Computed values

formula & space group & theory & As 4p orbital occupancy per atom & occupied As 4p band centre relative to E$_F$ [eV] \\
\hline
Ni$_6$BAs$_2$ & P$\bar{6}$2m & r²SCAN & 3.8 & -5.64 \\